Calculated properties

According to r2SCAN ΔSCF on r2SCAN+rVV10 geometries, a C atom (in C12H33HfN4; bonded to 3 H and C; one of 4 alike) of reacted Hf(NEtMe)4 (turned into C12H33HfN4 (with H from the slab, on O)) on (111) facet of In₂O₃ in the bixbyite structure, hydroxylated to 3.4 bridging OH per nm² (coverage 0.56 per nm²) (remark: not checked against measurements; other products may be lower) has a C 1s core-level shift vs. C bound to 3 H and another C in gas-phase TEMAH of -0.68 eV, a C 1s initial-state shift with respect to C bound to 3 H and C in the gas-phase Hf(NEtMe)4 molecule of 0.28 eV and a final-state (screening) contribution to the C 1s core-level shift relative to C bonded to 3 H and C in gaseous Hf(NEtMe)4 of -0.96 eV.

According to PBEsol ΔSCF on r2SCAN+rVV10 geometries, a C atom (in C2H7Cl2HfN2; bonded to 3 H and N; one of 2 alike) of the adsorbed product of the step O-HfCl3* + Me2NNH2 → O-HfCl2(NHNMe2)* + HCl (earlier: HfCl4 binds at O-H and loses Cl as HCl) on α-cristobalite SiO2(101) with 4.9 single silanols per nm² (coverage 0.61 per nm²) (remark: not checked against measurements; the product may have lower forms) has a core-level C 1s binding-energy shift (relative to C bonded to 3 H and N in gaseous Me2NNH2, a mean over 2 such atoms) of -0.50 eV.

At the RPBE ΔSCF on r2SCAN+rVV10 geometries level, a C atom (bonded to 3 H and O; one of 4 alike) of intact adsorbed Sn(OMe)4 on Cu(111) (clean surface) (coverage 1.14 per nm²) (remark: not checked against measurements; partly dissociated, with a bond stretched by over 18%; the hole is probably overscreened in this small cell; a charge-transfer final state, so the main line may lie higher) shows a core-level C 1s binding-energy shift (relative to C bonded to 3 H and O in gaseous Sn(OMe)4, after adding the adsorbate-free surface's work function) of -1.00 eV.

At the HSE06 ΔSCF on r2SCAN geometries level, C on O's site next to W on Hf's site in monoclinic HfO2 (space group P21/c) (charge 0, on the O site with 3 Hf at 2.04 to 2.14 Å, atom: C with 1 W at 1.77 Å and 2 Hf at 2.20 to 2.26 Å, part of the defect) (remark: such values missed their lab check) shows a C 1s XPS chemical shift vs. interstitial C (q = +4) of -10.33 eV.

According to PBEsol ΔSCF on r2SCAN+rVV10 geometries, a C atom (in C6H5S; bonded to H and 2 C, and to Ru of the surface; C-C 1.44 Å, C-surface Ru 2.18 Å; one of 2 alike) of reacted PhSH (split into C6H5S (on Ru) and H (on Ru)) on Ru(0001) (clean surface) (coverage 0.99 per nm²) (remark: not checked against measurements; other products may be lower) has a core-level C 1s binding-energy shift (relative to C bonded to H and 2 C in gaseous PhSH, C-C 1.39 Å, the higher in binding energy of 2 such, after adding the adsorbate-free surface's work function) of -0.97 eV.

At the HSE06 ΔSCF on r2SCAN+rVV10 geometries level, a C atom (bonded to 2 C and N) of intact adsorbed aniline on pristine (11̄02) facet of α-phase Al₂O₃ (coverage 0.82 per nm²) (remark: not checked against measurements) shows a C 1s BE shift from C bonded to N and 2 C in aniline vapor of 0.20 eV.

At the r2SCAN ΔSCF on r2SCAN+rVV10 geometries level, a C atom (in C3H9Si; bonded to 3 H and Si; one of 3 alike) of reacted SiHMe3 (split into C3H9Si (on O) and H (on Zn)) on hydroxyl-terminated wurtzite ZnO(0001) with bridging OH at a surface density of 5.6 nm⁻² (coverage 0.92 per nm²) (remark: not checked against measurements; the slab has an unscreened polarization field; other products may be lower) shows a core-level C 1s binding-energy shift (relative to C bonded to 3 H and Si in gaseous SiHMe3) of -2.68 eV, an initial-state part of the C 1s shift (relative to C bonded to 3 H and Si in gaseous SiHMe3) of -1.73 eV and a final-state (screening) part of the C 1s shift (relative to C bonded to 3 H and Si in gaseous SiHMe3) of -0.95 eV.

According to r2SCAN ΔSCF, a scandium substitutional on silicon paired with a sulfur substitutional on carbon in 4H-SiC (4H polytype, charge +1, on the C site with 4 Si at 1.89 Å and the Si site with 4 C at 1.88 to 1.89 Å, atom: C with 3 Si at 1.82 to 1.85 Å and 1 Sc at 2.07 Å, 2.1 Å from the defect) (remark: such values missed their lab check) has a carbon 1s core-electron binding energy minus its value at the same site in the defect-free lattice of -0.72 eV, a C 1s core-level binding energy shift relative to the average over C sites in the perfect crystal of -0.74 eV, an initial-state contribution to the C 1s core-level shift relative to the same site in the perfect crystal of -0.63 eV and a final-state relaxation contribution to the C 1s BE shift from the perfect-lattice value at the same site of -0.09 eV.

According to r2SCAN ΔSCF on r2SCAN+rVV10 geometries, a C atom (bonded to 3 H and C; one of 3 alike) of intact adsorbed tBuNH2 on p(2×2) asymmetric-dimer reconstruction of clean Si(100) (coverage 0.85 per nm²) (remark: not checked against measurements) has a core-level C 1s binding-energy shift (relative to C bonded to 3 H and C in gaseous tBuNH2) of -0.10 eV.

At the PBEsol ΔSCF on r2SCAN+rVV10 geometries level, a C atom (bonded to 3 H and N; C-N 1.43 Å) of intact adsorbed W(NtBu)2(NMe2)2 on bare (001) surface of C54-TiSi₂ (coverage 0.64 per nm²) (remark: not checked against measurements; the thin slab distorts; the surface is metastable, as it has a lower form; partly dissociated, with a bond stretched by over 18%; a bond of the surface opens) shows a core-level C 1s binding-energy shift (relative to C bonded to 3 H and N in gaseous W(NtBu)2(NMe2)2, after adding the adsorbate-free surface's work function) of -1.46 eV.

According to HSE06 ΔSCF on r2SCAN+rVV10 geometries, a C atom (bonded to 3 H and N; C-N 1.45 Å; one of 7 alike) of intact adsorbed Hf(NMe2)4 on clean m-ZrO₂(1̄11) (coverage 0.75 per nm²) (remark: not checked against measurements) has a core-level C 1s binding-energy shift relative to C bonded to 3 H and N in gaseous Hf(NMe2)4, a mean over 8 such atoms of -0.59 eV.

According to RPBE ΔSCF on r2SCAN+rVV10 geometries, a C atom (bonded to 3 H and Si; one of 3 alike) of intact adsorbed SiMe3(NMe2) on W(110) (clean surface) (coverage 0.88 per nm²) (remark: not checked against measurements; the hole is probably overscreened in this small cell; a charge-transfer final state, so the main line may lie higher) has a core-level C 1s binding-energy shift (relative to C bonded to 3 H and Si in gaseous SiMe3(NMe2), after adding the adsorbate-free surface's work function) of 0.15 eV.

At the r2SCAN ΔSCF on r2SCAN+rVV10 geometries level, a C atom (in C6H7; bonded to 3 H and C) of reacted Pt(MeCp)Me3 (split into C2H6Pt (on Ni and Si), C6H7 (on Ni and Si) and CH3 (on Si)) on clean NiSi(010) (Pnma setting, b the shortest axis) (coverage 0.89 per nm²) (remark: not checked against measurements; the thin slab distorts; the surface is metastable, as it has a lower form; other products may be lower) shows a core-level C 1s binding-energy shift (relative to C bonded to 3 H and C in gaseous Pt(MeCp)Me3, after adding the adsorbate-free surface's work function) of -1.14 eV, an initial-state part of the C 1s shift (relative to C bonded to 3 H and C in gaseous Pt(MeCp)Me3, after adding the adsorbate-free surface's work function) of 0.74 eV and a final-state (screening) part of the C 1s shift (relative to C bonded to 3 H and C in gaseous Pt(MeCp)Me3, after adding the adsorbate-free surface's work function) of -1.88 eV.

According to RPBE ΔSCF on r2SCAN+rVV10 geometries, a C atom (bonded to H and 2 C, and to Mo of the surface; C-C 1.43 to 1.46 Å, C-surface Mo 2.25 Å; one of 2 alike) of intact adsorbed benzotriazole on Mo(110) (clean surface) (coverage 0.89 per nm²) (remark: not checked against measurements) has a core-level C 1s binding-energy shift (relative to C bonded to H and 2 C in gaseous benzotriazole, a mean over 2 such atoms, after adding the adsorbate-free surface's work function) of -1.91 eV.

At the r2SCAN ΔSCF on r2SCAN+rVV10 geometries level, a C atom (in C2H5Zn; bonded to 3 H and C) of reacted ZnEt2 (split into C2H5Zn (on Ge) and C2H5 (on Si)) on bare Si0.5Ge0.5(100), with buckled dimers (p(2×2)) (coverage 0.82 per nm²) (remark: not checked against measurements; one random arrangement of the alloy; other products may be lower) shows a C 1s core-level shift (CLS) relative to C bonded to 3 H and C in gas-phase ZnEt2 of -0.93 eV, an initial-state part of the C 1s shift (relative to C bonded to 3 H and C in gaseous ZnEt2) of 0.89 eV and a final-state C 1s core-level shift contribution relative to the C bonded to 3 H and C in free ZnEt2 molecules of -1.82 eV.